DFT results

aluminum at a Σ7 (321)[-111] symmetrical tilt grain boundary in body-centered cubic molybdenum, substituting for Mo, 5.38 solute atoms per nm² by r2SCAN + Landauer transport (remark: this method missed its lab check on pure metals' clean boundaries; the solute changed the boundary's structure; may not be converged) → ΔRA relative to the clean boundary 0.521 fΩ m², RA 1.29 fΩ m², mean electron reflection probability 60.5 %, specific Landauer conductance (per unit area) 0.4701 ×10¹⁵ S/m²